DFT results

Cu2HgGeSe3S (Cm), (11-1) surface, ending in S over Cu and, on the other side, ending in Hg over Se by DFT (r2SCAN) => mean surface energy γ 0.50 J m-2, average isotropic surface stress (positive = tensile) 0.8 N/m
K2CuP4O12 (Cc), (11-1) surface, ending in O over O and KCu and, on the other side, ending in O over O and K by DFT (r2SCAN) => mean surface energy γ 0.38 J m-2, average isotropic surface stress (positive = tensile) 0.2 N/m
cubic Na14LiBa14N6 (Fm-3m), (100) facet, top layer 4 Na, then Ba and, on the other side, top layer N, then 4 Ba by DFT (r2SCAN) => mean surface energy γ 0.26 J m-2, average isotropic surface stress (positive = tensile) 0.2 N/m
hexagonal ZnMoN2 (P63mc), (10-11) facet, top layer N, then N and ZnN and, on the other side, top layer N, then Mo by DFT (r2SCAN) => mean surface energy γ 2.52 J m-2, average isotropic surface stress (positive = tensile) 2.0 N/m
tetragonal Ta4Nb5In (P4/mmm), (001) facet, top layer In, then Nb and, on the other side, top layer Nb, then Ta by DFT (r2SCAN) => mean surface energy γ 1.62 J m-2, average isotropic surface stress (positive = tensile) 3.3 N/m
monoclinic Sc5Rh (C2/m), (20-1) facet, top layer Sc, then Sc and Sc and, on the other side, top layer Sc, then Sc and Rh by DFT (r2SCAN) => mean surface energy γ 1.36 J m-2, average isotropic surface stress (positive = tensile) 1.2 N/m
trigonal Ti6Al2N (P-3m1), (10-11) facet, top layer TiAl, then N and, on the other side, top layer 2 Ti, then 2 Ti by DFT (r2SCAN) => mean surface energy γ 2.28 J m-2, average isotropic surface stress (positive = tensile) 1.5 N/m
orthorhombic CoCl2·H2O (Pna21), (010) facet, top layer Cl, then Cl and Co and, on the other side, top layer H, then O by r2SCAN+U+rVV10 => mean surface energy γ 0.44 J m-2, height of occupied surface states above the valence-band maximum (VBM) 0.61 eV, depth of empty surface states below the conduction band minimum 0.23 eV, average isotropic surface stress (positive = tensile) 0.2 N/m
tetragonal GaCrNbO6 (P42nm), (101) facet, top layer O, then Cr, O, O and Nb and, on the other side, top layer O, then Ga by DFT (r2SCAN) => mean surface energy γ 0.99 J m-2, average isotropic surface stress (positive = tensile) -1.7 N/m
Gd2(C3H2O6)3·6H2O (R32), (01-12) surface, ending in O (out of HO) over H (out of HO) and CHO and, on the other side, ending in O (out of HO) over C, H (out of HO) and CHO by r2SCAN+rVV10 => mean surface energy γ 0.56 J m-2, height of occupied surface states above the valence-band maximum (VBM) 2.34 eV, depth of empty surface states below the conduction band minimum 0.17 eV, average isotropic surface stress (positive = tensile) 0.6 N/m
tetragonal ZrVGe (I4/mmm), (101) facet, top layer Zr, then Ge and, on the other side, top layer V, then Zr by DFT (r2SCAN) => mean surface energy γ 2.49 J m-2, average isotropic surface stress (positive = tensile) 1.1 N/m
CaCu5-type YCu5 (P6/mmm), (10-11) facet, top layer half a layer of Cu, then Cu and Cu and, on the other side, top layer half a layer of Cu, then YCu2 by DFT (r2SCAN) => mean surface energy γ 1.62 J m-2, average isotropic surface stress (positive = tensile) 1.0 N/m
hexagonal SrV6O11 (P63/mmc), (10-11) facet, top layer half a layer of O, then V and, on the other side, top layer half a layer of O, then V and VO4 by DFT (r2SCAN) => mean surface energy γ 1.35 J m-2, average isotropic surface stress (positive = tensile) -0.2 N/m
tetragonal In4Sb3Se (I-42m), (101) facet, top layer Se, then In and, on the other side, top layer In, then Sb and In by r2SCAN+rVV10 => mean surface energy γ 0.40 J m-2, average isotropic surface stress (positive = tensile) 1.3 N/m
cubic La3AlO (Pm-3m), (110) facet, top layer LaAlO, then 2 La and, on the other side, top layer 2 La, then LaAlO by r2SCAN+rVV10 => mean surface energy γ 1.29 J m-2, average isotropic surface stress (positive = tensile) 1.3 N/m
rhombohedral FeGa (R-3m), (10-11) facet, top layer Fe2Ga, then 2 Fe and, on the other side, top layer Fe, then 2 Ga by DFT (r2SCAN) => mean surface energy γ 1.47 J m-2, average isotropic surface stress (positive = tensile) 1.5 N/m
AsSe2 (C2), (001) surface, ending in Se over AsSe and, on the other side, ending in Se over Se and As by r2SCAN+rVV10 => mean surface energy γ 0.17 J m-2, E_cleav 21.3 meV/Å², average isotropic surface stress (positive = tensile) 0.3 N/m
Mg2Ga (P-62c), (0001) surface, ending in Mg3Ga over Ga and, on the other side, ending in Ga over 3 Mg by DFT (r2SCAN) => mean surface energy γ 0.79 J m-2, average isotropic surface stress (positive = tensile) 0.1 N/m
Ag2In2Te3S (C2), (001) surface, ending in Te over In and, on the other side, ending in Ag over Te by r2SCAN+rVV10 => mean surface energy γ 0.43 J m-2, average isotropic surface stress (positive = tensile) 0.2 N/m
monoclinic Y4Ni3Pt (Pm), (100) facet, top layer half a layer of YNi, then YNi and Ni and, on the other side, top layer half a layer of YNi, then YPt by DFT (r2SCAN) => mean surface energy γ 1.31 J m-2, average isotropic surface stress (positive = tensile) 1.0 N/m
orthorhombic Sr2Au3Si (Pmm2), (001) facet, top layer Au, then Sr by DFT (r2SCAN) => mean surface energy γ 0.92 J m-2, average isotropic surface stress (positive = tensile) 0.4 N/m
PrRh2Ge2 (I4/mmm), (001) surface, ending in Ge over 2 Rh and, on the other side, ending in Pr over Ge by DFT (r2SCAN) => mean surface energy γ 1.23 J m-2, average isotropic surface stress (positive = tensile) 0.2 N/m
cubic In3AlSb4 (P-43m), (110) facet, top layer InAlSb2, then In2Sb2 and, on the other side, top layer In2Sb2, then InAlSb2 by r2SCAN+rVV10 => mean surface energy γ 0.60 J m-2, average isotropic surface stress (positive = tensile) 0.5 N/m
orthorhombic Pt2PdAl (Fmmm), (001) facet, top layer PtAl, then PtPd and, on the other side, top layer PtPd, then PtAl by DFT (r2SCAN) => mean surface energy γ 1.96 J m-2, average isotropic surface stress (positive = tensile) 2.4 N/m
hexagonal BaPd5 (P6/mmm), (10-11) facet, top layer BaPd2, then Pd and, on the other side, top layer Pd, then Pd and Pd by DFT (r2SCAN) => mean surface energy γ 1.34 J m-2, average isotropic surface stress (positive = tensile) 1.3 N/m
orthorhombic NbNiTe5 (Cmcm), (041) facet, top layer half a layer of Te, then half a layer of Te, Te, Nb, NiTe (out of NiTe2) and Nb and, on the other side, top layer Te (out of NiTe2), then Te, half a layer of Te, Ni, half a layer of Te and Te by r2SCAN+rVV10 => mean surface energy γ 0.33 J m-2, average isotropic surface stress (positive = tensile) 0.1 N/m
tetragonal SrRu2Zn2B (P4/mmm), (101) facet, top layer RuB, then Zn and, on the other side, top layer Zn, then SrRu by DFT (r2SCAN) => mean surface energy γ 1.55 J m-2, average isotropic surface stress (positive = tensile) 1.1 N/m
tetragonal Ti4O5 (I4/m), (110) facet, top layer O, then Ti and, on the other side, top layer TiO, then TiO by DFT (r2SCAN) => mean surface energy γ 1.68 J m-2, average isotropic surface stress (positive = tensile) 3.2 N/m
double perovskite Ba2MnWO6 (Fm-3m), (100) facet, top layer O, then 2 Ba and, on the other side, top layer MnWO4, then O by r2SCAN+U => mean surface energy γ 1.16 J m-2, height of occupied surface states above the valence-band maximum (VBM) 0.73 eV, average isotropic surface stress (positive = tensile) 1.6 N/m
AuBe (P213), (110) surface, ending in AuBe over Au and, on the other side, ending in Be over Be by DFT (r2SCAN) => mean surface energy γ 1.33 J m-2, average isotropic surface stress (positive = tensile) 0.9 N/m
monoclinic NbSe3 (P21/m), (100) facet, top layer Se, then Se, Nb, Se, Se and Se and, on the other side, top layer Se, then Se, Nb, Se, Se, Se, Se and Nb by r2SCAN+rVV10 => mean surface energy γ 0.42 J m-2, average isotropic surface stress (positive = tensile) 0.3 N/m
rhombohedral Ca3WO6 (R-3), (11-20) facet, top layer half a layer of O, then Ca, CaO2, 2 O, 2 W, 2 O, CaO2, Ca, 2 O and 2 Ca and, on the other side, top layer half a layer of O, then 2 Ca, 2 O and Ca by DFT (r2SCAN) => mean surface energy γ 1.01 J m-2, height of occupied surface states above the valence-band maximum (VBM) 0.43 eV, average isotropic surface stress (positive = tensile) 0.3 N/m